First-principles data

orthorhombic GeSi3 [No. 51], +1% uniaxial strain along [100] | CAM-B3LYP | computed bandgap energy 3.65 eV
hexagonal Ti6CSb2 [No. 189] | BLYP | DOS within ~0.2 eV of EF 0.977 states/eV per atom
Sr2SiO4 [I4/mmm] | HISS | computed Eg^dir 7.056 eV
Be2SSe [I-42d], at 10 GPa | DFT-PBEsol | lowest optical-branch frequency at the BZ center (negative for an imaginary mode) 152.7 cm^-1 | lattice thermal conductivity at room temperature, averaged over x, y and z 83.01 W/m-K | κph(300 K) perpendicular to the c axis 82.71 W/m-K | κL along the c axis at room temperature 83.61 W/m-K | isotropic average of the lattice thermal conductivity tensor at room temperature in the absence of isotopic disorder 109.4 W/m-K